DFT results

MACE-MPA-0 (machine-learned potential) predicts that InNi3 (Pm-3m) (+2.4% uniaxial strain parallel to [001]) has an energy relative to the unstrained cell of 2.898 meV/atom and a uniaxial stress, positive in tension of 2.979 GPa. r2SCAN+rVV10 predicts that Hf2GeS4Se2 (Cm) has a volume of 23.3 Å³/atom. r²SCAN gives ordered Zn0.2Cd0.8S0.6Te0.4 (P1) a mean electron effective mass of 0.12 m_e. BEEF-vdW gives CuS2SeSnY (Cc) a hole mass (harmonic mean over directions) of 0.916 m_e and an energy of mixing from YCuSnS3 and YCuSnSe3 in the Ama2 structure of -0.441 meV/atom. r²SCAN gives W3Ti (Pm-3n) a volume of 16.1 Å³/atom. M05-2X gives STe5Zn6 (Cm) ((001) biaxial strain, ε = -1%) a calculated smallest direct gap of 4.449 eV. r²SCAN gives Cu3Rh2 (R-3m) ((0001) biaxial strain, ε = +0.5%) a volume of 12.6 Å³/atom. DFT-LDA predicts that BBiIn4P4 (Imm2) has a calculated band gap of 0.00 eV. rVV10 predicts that HfPt2Se4Te2 (P-3m1) (remark: without LO-TO splitting) has a highest zone-center phonon frequency of 199 cm-1. GGA-PBEsol gives Ni3Sr2 (Immm) a longitudinal speed of sound in a polycrystal of 4.052 km/s, a transverse speed of sound in a polycrystal of 2.193 km/s and an elastic Debye temperature of 270.9 K. vdW-DF3-opt1 gives CaIrRuSn2 (I-4m2) (remark: without LO-TO splitting) a highest zone-center phonon frequency of 241 cm-1. vdW-DF-cx gives Al4Se3SCl4 (P1) a hole mass (harmonic mean over directions) of 1.598 m_e.